Simulation summary

crystal & space group & system & functional & remark & result \\
\hline
HCHO* → CH$_2$* + O* step on an Ru(0001) slab with 1.9 chd per nm² already adsorbed & - & 1.59 nm² cell, chd: 1,3-cyclohexadiene & r2SCAN+rVV10//rev-vdW-DF2 & the same calculation in rev-vdW-DF2 missed its lab check on clean surfaces' barriers & activation barrier relative to the adsorbed reactant 0.93 eV; reverse E$_a$ relative to isolated adsorbed products 2.22 eV \\
reaction of H$_2$O$_2$ with Al(OH)$_2$(AsH$_2$)(H$_2$O) in water to give H$_2$O and Al(OH)$_2$(OAsH$_2$)(H$_2$O) & - & non-ionized species at 1 mol·L⁻¹ in pure water, solvent not modeled explicitly & DLPNO-CCSD(T)/CBS//B3LYP-D4 plus ωB97M-V/SMD solvation & checked against only a few measurements & free energy of reaction ΔG$_r$ (T = 25 °C) -399.8 kJ/mol \\
fluorinated monoclinic HfO$_2$ (($\bar{1}$11) face) with 18.3 F per nm², after substitution of 2 F for O at 2.3 per nm² & - & one impact of a neutral 25 eV Ar atom, target at 0 K, bombarded at normal incidence, line of incidence 1.32 Å from F (1.0 Å above the surface) and 0.56 Å from Hf (0.5 Å deep), depth zero at the highest host atom, negative on the vacuum side & r2SCAN molecular dynamics & one trajectory, not a mean & distance between the projectile and the closest atom at time 38.1 fs 1.93 Å; distance between the projectile and the closest atom at time 47.1 fs 2.43 Å; distance between the projectile and the closest atom at time 56 fs 2.66 Å; distance between the projectile and the closest atom at time 64.8 fs 3.06 Å; distance between the projectile and the closest atom at time 73.6 fs 3.58 Å \\
Sb-substituted cubic SrTiO$_3$ (Pm-3m) ([Sb] = 2.1×10²¹ cm⁻³, 12.5% of Ti sites) & - & periodic neutral impurities, r2SCAN lattice of the undoped host, spin-orbit coupling neglected & TASK on r2SCAN geometries & the same calculation in HSE06 missed its lab check; forms that distort the whole host were lower & computed ΔE$_g$ on doping (host-like band edges) 0.421 eV \\
Ti$_2$CN & I4$_1$/amd, #141 & Au dopant on a Ti site, alloy with ordered site occupancies & optB86b-vdW on r2SCAN geometries & not checked against measurements & heat of solution of gold (references: bulk Au and bulk Ti) 8.08 eV \\
ZrC & Fm$\bar{3}$m, #225 & stretched along [100], otherwise unconstrained & r²SCAN & past the first instability in r2SCAN & Cauchy stress at 10% tensile strain 25.4 GPa; Cauchy stress at 12.5% tensile strain 27.9 GPa; Cauchy stress at 15% tensile strain 29.5 GPa; Cauchy stress at 17.5% tensile strain 30.4 GPa; Cauchy stress at 20% tensile strain 30.7 GPa; Cauchy stress at 22.5% tensile strain 30.6 GPa \\
the aqueous cleavage of the Si-H bond of SiH(SiH3)(OH)-H (a cluster model of silicon) by water & - & 3 further explicit waters, in pure water, associative path & ωB97M-V/C-PCM//B3LYP-D4 & this method missed its lab check & G(reactant complex) − G(separated reactants) at 25 °C 17.1 kJ/mol; free energy of the adduct intermediate relative to the isolated reactants at 25 °C 102.9 kJ/mol; Gibbs free energy ΔG at 25 °C of the second transition state, in which the Si–H bond breaks and hydrogen is transferred, referenced to infinitely separated reactants 107.9 kJ/mol; G(product complex) − G(separated reactants) at 25 °C -72.4 kJ/mol \\
the reaction CO* → C* + O* on Ru/Si-terminated CsCl-type RuSi(110) precovered with 14.4 Si per nm² & - & 0.97 nm² cell & harmonic transition-state theory on optB88-vdW//rev-vdW-DF2 & the same calculation in rev-vdW-DF2 missed its lab check on clean surfaces' barriers; an adsorbed state may be short-lived; the surface itself rearranges & log10(k$_f$/s⁻¹) at 200 °C 1.7; log10(k$_f$/s⁻¹) at 300 °C 3.6; log10(k$_f$/s⁻¹) at 400 °C 4.9 \\
atomic N adsorbed on hydroxylated tetragonal SrTiO3(001), SrO-ended, with 3.3 OH that bridge two Sr and 3.3 lattice OH per nm² & - & surface coverage 0.83 /nm² & ωB97M-V//r2SCAN+rVV10 & not checked against measurements; the real surface's reconstruction is left out; the surface is metastable, as it has a lower form; a bond of the surface opens & adsorbate binding energy E$_b$ (more negative = stronger binding) -1.53 eV; adsorption energy with respect to 1/2 N$_2$(g) 3.48 eV \\
a Si vacancy near the interface of SiO2 on 4H-SiC(1-100) & - & 5.6 Å into the 4H-SiC from interface 2, at a site bonded to 4 C & HSE06 & one site in one model; the defect moves or rebonds away from this site; this method missed its lab check & defect effective U parameter centered on charge state +1 0.80 eV; defect effective U parameter centered on charge state 0 -0.03 eV; defect effective U parameter centered on charge state -1 0.42 eV \\
nitrogen vacancy with added fluorine near the interface between Si$_3$N$_4$ and (001) silicon & - & 0.3 Å into the a-Si$_3$N$_4$ from interface 1 & HISS & one site in one model; the carrier is trapped on other atoms nearby; the defect moves or rebonds away from this site; includes a wider rearrangement of the stack; its depth differs with its charge; not checked against measurements & energy required to remove the F atom to a free neutral atom at fixed defect charge 0 6.85 eV \\
W$_2$C & P$\bar{3}$1m, #162 & Na at an interstitial site & PBEsol on r2SCAN geometries & not checked against measurements & heat of solution of Na from bulk sodium 6.49 eV \\
amorphous In-Ga-Zn oxide (In:Ga:Zn = 1:1:2) & - & In atom (bonded to 5 O; to 6 O without the defect; 2.47 Å from the defect) at an O vacancy holding one H (charge +1; as H on metal; the missing O was bonded to 1 In, 1 Ga and 2 Zn; nearest metals Ga at 1.8 Å, Zn at 2.2 Å, In at 2.5 Å, Zn at 2.9 Å and Ga at 3.2 Å) & r²SCAN & such values missed their lab check, which had only other elements; a learned potential made the glass & ¹¹⁵In C_Q 426 MHz; asymmetry parameter of the nuclear quadrupole interaction 0.50 \\
amorphous ternary oxide containing gallium and zinc in a mole ratio of 5 to 1 & - & Zn atom (bonded to 4 O; 3.88 Å from the defect) at an O vacancy holding one H (charge +1; as H on metal; the missing O was bonded to 3 Ga; nearest metals Ga at 1.6 Å, Ga at 1.9 Å, Ga at 2.3 Å, Ga at 3.2 Å and Ga at 3.6 Å) & LAK on r2SCAN geometries & such values missed their lab check; a learned potential made the glass; includes a lasting rearrangement of the glass & ⁶⁷Zn NMR quadrupolar coupling parameter C_Q -23.4 MHz \\
Mn at the Mo(110)/N-terminated wurtzite AlN(000$\bar{1}$) coincidence interface & - & solute coverage 1 atom per 0.84 nm², 6:5 coincidence cell, 19.5° rotation, AlN strained 1.4% and -0.6% & r²SCAN & not checked against measurements; an idealized interface, with no sites tried inside the AlN & ΔE$_{seg}$ for the most stable segregation site, bulk Mo substitutional reference (negative = attractive) -0.65 eV \\
single layer of WSe$_2$ & - & one impact of a neutral 15 eV Ar atom, normal incidence, impact line 0.51 Å from a top Se atom and 1.48 Å from a W atom 1.7 Å below the top, slab at 0 K, at peak force on the projectile & r2SCAN molecular dynamics & one trajectory, not a mean & force on the bombarding species 25.2 eV/Å; distance from the impinging particle to its closest selenium neighbor 1.78 Å; depth z of the projectile (z = 0 at the topmost host atom, z > 0 below) -1.55 Å; E$_{kin}$ of the projectile 3.46 eV \\
pristine (111) facet of Ag & - & ordered monolayer of the alkyne C6H10 (R-C≡CH → RCC* + ½ H2, R = butyl), 2-molecule cell, 3.97 molecules/nm² & r2SCAN+rVV10 on rev-vdW-DF2 geometries & not checked against measurements & reaction energy per molecule relative to the uncoated surface and gas-phase molecules (negative = favorable) -0.53 eV; φ (uncoated substrate) 4.53 eV \\
rutile SnO$_2$ & P4$_2$/mnm, #136 & Mn dopant on a Sn site, charge -1, spin 2, about C2h symmetry, nucleus: Mn with 6 O at 1.95 to 2.12 Å, part of the defect and with the most spin & DD-PBE0 on HSE06 geometries & - & spin-up minus spin-down electron count in the atom's Voronoi cell 3.807 electrons \\
reaction Ta(NH2)(Cp)* + H* → Ta(NH2)* + CpH* on N-terminated ε-TaN(10-11) & - & - & r2SCAN+rVV10//rev-vdW-DF2 & the same calculation in rev-vdW-DF2 missed its lab check; the surface itself rearranges; a much lower path may exist; the path's real top is probably higher; only an estimate, as no saddle converged & E$_{act}$ vs. separately adsorbed reactants 3.54 eV \\
Hf_Al near the a-HfO$_2$/a-Al$_2$O$_3$ interface & - & d = 0.4 Å from interface 1 into a-Al$_2$O$_3$, local coordination 5 × O & r²SCAN & one site in one model; shallow levels aren't counted & preferred charge state for a Fermi level at the valence band top of amorphous HfO$_2$ 1 e; stable charge state at the CBM of amorphous HfO$_2$ -1 e \\
theta-Al$_2$O$_3$ & - & Hf dopant on an Al site, aluminum site having 6 oxygen neighbours, mean distance 1.93 Å, excess of spin-up over spin-down worth 1 μB at charge 0 and 0 μB at charge -1 & HISS + one-dimensional multiphonon theory with HSE06 coupling & such values missed their lab check badly, and real capture can be far faster & direct MPE electron capture cross section at 300 K (initial charge 0) 9.7e-15 cm² \\
amorphous In-Ga oxide (In:Ga = 1:5) & - & Ga atom (bonded to 5 O; 3.71 Å from the defect) at interstitial H (charge -1; as H on metal; nearest metals Ga at 1.7 Å, In at 1.8 Å, Ga at 2.3 Å, In at 2.8 Å and Ga at 3.6 Å) & r²SCAN & such values missed their lab check; a learned potential made the glass; usually not the lowest form at this charge & ⁷¹Ga quadrupolar coupling constant C_Q 19.7 MHz; asymmetry parameter of the nuclear quadrupole interaction 0.84 \\
splitting of chemisorbed SiBr$_3$CH$_3$ into adsorbed SiBr$_2$CH$_3$ and a bromine adatom on Si-terminated Mo$_5$Si$_3$(110) & - & - & optB88-vdW//rev-vdW-DF2 & the same calculation in rev-vdW-DF2 missed its lab check; DFT didn't follow the whole path & energy of the activated complex relative to the reactant in the gas phase -0.20 eV \\
MgO & - & vacant Mg site, net magnetization 2 μB (q = 0), 1 μB (q = -1) & HSE06 & - & offset ΔQ of the potential energy curve minima for charge states 0 and -1 1.50 amu^½ Å; largest atomic displacement between the 0 and -1 charge states 0.14 Å \\
Si$_{0.5}$Ge$_{0.5}$(100)-2×1 with 1 ML of H (one on every dimer atom) & - & C atom (in C9H17N2Zr; bonded to 3 H and N; one of 4 alike) of the adsorbed product of the step Si-H* + ZrCp(NMe2)3 → Si-Zr(C5H5)(NMe2)2* + HNMe2, at a coverage of 0.82/nm² & PBEsol ΔSCF on r2SCAN+rVV10 geometries & its lab check passed, but had no case like this; one random arrangement of the alloy; the product may have lower forms & C 1s BE (vs. E$_{vac}$ of the adsorbate-free surface, one-point calibration to experiment) 290.40 eV \\
CdTe & - & vacant Cd site, net magnetization 1 μB (q = -1), 0 μB (q = -2) & HSE06 + one-dimensional multiphonon theory & one charge is never the lowest (negative U); from an extrapolated curve; near or past the s-wave limit, so it only shows fast capture; such values missed their lab check badly, and real capture can be far faster & direct nonradiative multiphonon hole capture cross section at T = 300 K, initial charge state -2 9e-14 cm²; direct nonradiative multiphonon hole capture cross section at T = 450 K, initial charge state -2 1.9e-13 cm²; direct multiphonon hole capture coefficient at 300 K for the defect in charge state -2 1.2e-06 cm³/s; E$_a$ of the hole-capture cross-section σ$_p$(T) around 300 K (initial charge state q = -2) 0.06 eV \\
CuAl$_2$ & I4/mcm, #140 & random substitution of aluminum by zirconium, mean over directions with stationary atoms, defect-to-lattice-site ratio 2.9:100, or 4% of the aluminum positions & PBEsol + Kubo-Greenwood & many defects may have changed form on relaxing & residual resistivity ρ$_0$ 30.6 μΩ-cm; ratio of residual resistivity ρ$_0$ to defect content 11 μΩ cm per % of sites \\
Sr and Zr co-doped wurtzite GaN (4.17% and 4.17% of cation sites, respectively) & - & 0 GPa, Ga$_{44}$Sr$_2$Zr$_2$N$_{48}$ quasirandom supercell, single configuration & r2SCAN+rVV10 & - & mean net Bader charge of Ga 1.66 e; mean net Bader charge of Zr 2.31 e \\
amorphous In-Ga-Zn-O (In:Ga:Zn = 1:1:4) & - & Zn atom (bonded to 4 O at 1.89 to 2.14 Å), quenched sample no. 5, free of defects & LAK on r2SCAN geometries & such values missed their lab check; a learned potential made the glass & ⁶⁷Zn NMR quadrupolar coupling parameter C_Q -29.4 MHz \\
amorphous In-Ga oxide (In:Ga = 2:1) & - & In atom (bonded to 5 O and 1 H; to 6 O without the defect; 2.28 Å from the defect) at an O vacancy holding one H (charge -1; as H on metal; the missing O was bonded to 2 In and 2 Ga; nearest metals In at 1.9 Å, Ga at 1.9 Å, Ga at 2.1 Å, In at 2.6 Å and Ga at 3.5 Å) & r²SCAN & not checked against measurements; a learned potential made the glass; metals trap two of the electrons, and in HSE06 such forms are almost never as stable as charge +1; without the cell's charged background, about 0.2 eV higher per unit of positive charge; with the core hole its sign may differ & ΔE$_B$(In 1s, initial state) with respect to the pristine-film In average 0.19 eV; defect-induced initial-state shift in the In 1s binding energy of the same atom -0.07 eV \\
InAlP$_2$ (space group P-4m2) in which Si replaces 6.25% of the In atoms (6.8×10²⁰ cm⁻³) & - & ordered alloy, periodic dopants in charge state q = 0, undoped lattice parameters from r2SCAN, w/o SOC & HSE06 on r2SCAN geometries & this method missed its lab check & optical effective mass m*$_{opt}$ from rigidly filling the undoped host's conduction band with as many electrons 0.430 m₀; unscreened plasma energy of the undoped host in the rigid-band approximation at the same electron concentration 1.48 eV \\
reaction Ni(iPr-amd)2* → Ni(CH3CH(CH3)NC(CH3)NC(CH3)CH3)(iPr-amd)* + H* on Al/Ni-terminated NiAl(110) precovered with 12.2 Al per nm² & - & 1.64 nm² cell, iPr-amd: N,N'-diisopropylacetamidinate & r2SCAN+rVV10//rev-vdW-DF2 & the same calculation in rev-vdW-DF2 missed its lab check on clean surfaces' barriers; the surface itself rearranges & activation barrier relative to the adsorbed reactant 0.89 eV; energy of the activated complex relative to the reactant in the gas phase -2.55 eV \\